DFT results

Task: estimate the Stillinger-Weber (force field) result for CdHg3SeTe3 (Amm2) (remark: without LO-TO splitting).
Answer: top optical phonon 225 cm-1